Computed values

Compound & Case & Method & Remark & Result \\
\hline
amorphous Al2O3 with 7.2 OH per nm² & reaction O-[C4H12NSi]* + Ru(EtCp)2 → O-Ru(EtCp)* + [C4H12NSi]EtCp (Ru(EtCp)2 = bis(ethylcyclopentadienyl)ruthenium) at a full inhibitor layer of bis(dimethylamino)dimethylsilane (bound by SiMe2(NMe2)2 + H* → SiC4H12N* + C2H7N; 1.8 per nm²), less one molecule per cell,, 1.11 nm² cell & ωB97M-V//r²SCAN+rVV10 & not checked against measurements; a higher saddle may lie on the way; from a constrained structure, not a true saddle; one patch of a glass that a learned potential made; the slab has a lower form & transition-state energy (relative to the separated reactants) 3.19 eV; activation barrier (from the adsorbed state) 4.50 eV \\
amorphous SiO2 with 4.1 OH per nm² & reaction Mo(CO)6 → Mo(CO)5* + CO at a full inhibitor layer of CF3COOH (bound by CF3COOH + OH* → C2O2F3* + H2O; 3.4 per nm²), 1.45 nm² cell & optB88-vdW//r²SCAN+rVV10 & not checked against measurements; an unconfirmed saddle; one patch of a glass that a learned potential made; the slab has a lower form & transition-state energy (relative to the separated reactants) 0.86 eV; activation barrier (from the adsorbed state) 1.60 eV; shift of the transition-state energy by the inhibitor (inhibited less uninhibited surface, each at its best site) 0.72 eV \\
amorphous HfO2 with 6.7 OH/nm² & reaction O-H* + HfCl4 → O-HfCl3* + HCl at a full inhibitor layer of 3-hexyne (bound by hexyne + H* → C6H11*; 2.5 per nm²), lateral cell area: 1.19 nm² & optB88-vdW//r²SCAN+rVV10 & not checked against measurements; includes a rearrangement of the surface; one patch of a glass that a learned potential made & transition-state energy (relative to the separated reactants) -0.31 eV; activation barrier (from the adsorbed state) 1.09 eV; shift of the transition-state energy by the inhibitor (inhibited less uninhibited surface, each at its best site) 1.18 eV; reaction energy (from the separated reactants to the adsorbed products) -0.48 eV; reaction energy (from the separated reactants to the separated products) -0.27 eV \\
β-Si3N4(0001) with 6.0 OH and 6.0 NH per nm², carrying the product of O-H* + MoO2Br2 → O-MoO2Br* + HBr & reaction MoO2Br* + H2 → MoHOBr(OH)*, 1.50 nm² cell & ωB97M-V//r²SCAN+rVV10 & not checked against measurements; the reference surface relaxed to a lower form; the slab has a lower form & transition-state energy (relative to the separated reactants) 1.62 eV; reaction energy (from the separated reactants to the adsorbed products) 0.11 eV \\
clean W(110) & reaction [C2H3O2]* + Mo(CO)6 → [C2H3O2]Mo(CO)5* + CO at a full inhibitor layer of acetic acid (bound by AcOH → C2H3O2* + ½ H2; 7.4 per nm²), less one molecule per cell,, lateral cell area: 1.48 nm² & r²SCAN+rVV10 & not checked against measurements; a lower path may exist & transition-state energy (relative to the separated reactants) 1.69 eV; activation barrier (from the adsorbed state) 2.05 eV \\
clean Ru(0001) & reaction [C6H17N2Si]* + Ta(NMe2)5 → NMe2* + [C6H17N2Si]Ta(NMe2)4* (Ta(NMe2)5 = pentakis(dimethylamido)tantalum) at a full inhibitor layer of bis(dimethylamino)dimethylsilane (bound by SiMe2(NMe2)2 → SiC6H17N2* + ½ H2; 1.9 per nm²), less one molecule per cell,, lateral cell area: 1.57 nm² & r²SCAN+rVV10 & not checked against measurements; a structure isn't fully relaxed; from a constrained structure, not a true saddle & transition-state energy (relative to the separated reactants) 1.98 eV; activation barrier (from the adsorbed state) 3.23 eV \\
clean TiN(100) surface & reaction [C5H7O2]* + WCl5 → Cl* + [C5H7O2]WCl4* at a full inhibitor layer of acetylacetone (enol) (bound by Hacac → C5H7O2* + ½ H2; 3.4 per nm²), lateral cell area: 1.78 nm² & optB88-vdW//r²SCAN+rVV10 & not checked against measurements & transition-state energy (relative to the separated reactants) 0.60 eV \\
clean (001) surface of C54-type TiSi2 & reaction HfCp2Cl2 → Hf(C5H5)Cl2* + C5H5* (with further changes of bonds; HfCp2Cl2 = dichlorobis(cyclopentadienyl)hafnium), lateral cell area: 1.57 nm² & rev-vdW-DF2//r²SCAN+rVV10 & r2SCAN+rVV10 missed its lab check on barriers; a higher saddle may lie on the way; other bonds change too; the saddle may be that of another motion; the slab has a lower form & transition-state energy (relative to the separated reactants) -2.35 eV; largest barrier from a minimum on the path itself 0.02 eV \\
clean Mo(110) & reaction Ru(tmm)(CO)3 → C7H5O3Ru* + H* (by C-H scission; Ru(tmm)(CO)3 = tricarbonyl(trimethylenemethane)ruthenium) at a full inhibitor layer of butylphosphonic acid (bound by BuPO3H2 → PC4H10O3* + ½ H2; 5.9 per nm²), lateral cell area: 1.54 nm² & optB88-vdW//r²SCAN+rVV10 & not checked against measurements; from a constrained structure, not a true saddle & transition-state energy (relative to the separated reactants) 10.14 eV; activation barrier (from the adsorbed state) 10.58 eV; shift of the transition-state energy by the inhibitor (inhibited less uninhibited surface, each at its best site) 14.42 eV \\